DFT results

- Cd2HgTe2Se (space group Cmc2_1, no. 36): r2SCAN+rVV10, harmonic lowest cell-doubling phonon frequency (r2SCAN, negative if imaginary) 19 cm⁻¹, ω_max(Γ) (r2SCAN, no LO-TO splitting) 185 cm⁻¹, lowest Γ-point optical phonon frequency (r2SCAN, negative if imaginary) 20 cm⁻¹, mean vibrational frequency from the r²SCAN functional 101 cm⁻¹, r2SCAN-calculated energy of zero-point motion 18.9 meV/atom, r2SCAN first phonon gap ω_top/ω_bottom (no gap = 1) 1.15
- Co3Mn10N13 (space group C2/m): r2SCAN, harmonic lowest cell-doubling phonon frequency (r2SCAN, negative if imaginary) 58 cm⁻¹, harmonic ρc_v(298 K) from r2SCAN 3.81 MJ/(m³·K)
- Y2N (space group R-3m, no. 166): r2SCAN+rVV10, harmonic lowest cell-doubling phonon frequency (r2SCAN, negative if imaginary) 41 cm⁻¹, ω_max(Γ) (r2SCAN, no LO-TO splitting) 384 cm⁻¹, lowest Γ-point optical phonon frequency (r2SCAN, negative if imaginary) 137 cm⁻¹, mean vibrational frequency from the r²SCAN functional 225 cm⁻¹, r2SCAN-calculated energy of zero-point motion 41.9 meV/atom, r2SCAN first phonon gap ω_top/ω_bottom (no gap = 1) 1.38
- Ta3In2Se6 (space group P-6m2, no. 187): r2SCAN+rVV10, harmonic lowest cell-doubling phonon frequency (r2SCAN, negative if imaginary) -17 cm⁻¹, ω_max(Γ) (r2SCAN, no LO-TO splitting) 264 cm⁻¹, lowest Γ-point optical phonon frequency (r2SCAN, negative if imaginary) 4 cm⁻¹, max. phonon freq. (r2SCAN) 264 cm⁻¹, ω of the most imaginary phonon mode (vdW-corrected r2SCAN, negative, 0 if absent) -17 cm⁻¹